DFT results

Formula & System & Functional & Remark & Result \\
\hline
hydroxylated monoclinic HfO$_{2}$(-111) surface (2.3 terminal OH/nm², 2.3 bridging OH/nm²) & surface O atom (bonded to H and Hf, and to Hf of the adsorbate; donating an H bond to Br; 0.1 Å above the adsorbate-free surface's top heavy atom) beside reacted HfBr4 (split into Br3Hf (on Hf and O) and Br (on Hf)), surface concentration Γ = 0.76 nm⁻² & r2SCAN on r2SCAN+rVV10 geometries & other products may be lower & Bader charge on O in the ground state -1.31 e; Bader charge on O in the core-hole state, including the charge of the hole -0.82 e \\
OH-terminated amorphous SiO$_{2}$ (4.1 OH nm⁻²) & surface O atom (bonded to Si, and to Sn of the adsorbate; 0.4 Å below the adsorbate-free surface's top heavy atom; one of 3 alike) beside the adsorbed product of the step O-H* + (O)2Sn(NMe2)2* → (O)3Sn(NMe2)* + HNMe2 (earlier: Sn(NMe2)4 binds at O-H and loses NMe2 as HNMe2, then the grafted group loses NMe2 as HNMe2 to another O-H), surface concentration Γ = 0.69 nm⁻² & r2SCAN on r2SCAN+rVV10 geometries & one small patch, and a learned potential made the glass; the surface is metastable, as it has a lower form; the product may have lower forms & Bader charge on O in the ground state -1.44 e; Bader charge on O in the core-hole state, including the charge of the hole -0.83 e; spread of the O 1s initial-state shifts across like atoms (highest minus lowest) 0.23 eV \\